Simulation summary

[r2SCAN] low-density a-InGaZnO₄ (ρ = 5.24 g/cm³), O vacancy holding one H (charge 0; as H on metal; the missing O was bonded to 1 In, 1 Ga and 1 Zn; nearest metals Zn at 2.1 Å, Ga at 2.2 Å, In at 2.3 Å, Zn at 2.8 Å and In at 3.0 Å) (remark: not checked against measurements; a learned potential made the glass; this form is never the stable one in HSE06): overall ESR hyperfine broadening from In, Ga and H nuclei (standard deviation σ) = 682.8 mT, second-moment width √M2 of the full In, Ga and H ESR hyperfine envelope omitting the nucleus with the largest share of M2 = 10.5 mT, unpaired-spin participation ratio relative to the cell size (about 170 atoms) = 0.026